DFT results

At the r²SCAN+rVV10//rev-vdW-DF2 level, the surface step NH3* + Br* → NH2* + HBr* on an Mo(321) slab carrying 6.3 preadsorbed Br atoms per nm² (periodic surface cell of 1.11 square nanometres) (remark: the same calculation in rev-vdW-DF2 missed its lab check on clean surfaces' barriers; it binds differently on the clean surface; the clean surface's value is doubtful) shows a ΔΔE_TS (covered − clean, each vs. gas phase) of 1.25 eV.
At the optB88-vdW//rev-vdW-DF2 level, the conversion of adsorbed HCHO to adsorbed CH2 plus adsorbed oxygen on Ru(0001) covered beforehand by 1.3 COD per nm² (1.59 nm² cell, cod: 1,5-cyclooctadiene) (remark: the same calculation in rev-vdW-DF2 missed its lab check on clean surfaces' barriers; the clean surface's cell may differ in width) shows a ΔΔE_TS (covered − clean, each vs. gas phase) of 0.04 eV.
According to rev-vdW-DF2, the surface reaction CH3CH2I_ads → CH3CHI_ads + H_ads on Rh(111) with 5.0 × 10¹⁴ cm⁻² of preadsorbed I (periodic surface cell of 1.01 square nanometres) (remark: this method missed its lab check on clean surfaces' barriers; the clean surface's value is doubtful) has a ΔΔE_TS (covered − clean, each vs. gas phase) of 1.44 eV.
According to rev-vdW-DF2, the reaction Ir(CH2CHCHCH2)(Cp)* → Ir(cyclo[CCHCHCHCH])(CH2CHCHCH2)* + H* on Ir(111) precovered with 5.6 NH per nm² (1.61 nm² cell) (remark: this method missed its lab check on clean surfaces' barriers; the layer has a lower arrangement that the search missed; counts from the reactant's rearranged layer; the top may be too high, as its layer is in a higher form than the reactant's; the search may have missed a lower arrangement of the layer; it binds differently on the clean surface) has a ΔΔE_TS (covered − clean, each vs. gas phase) of 0.37 eV.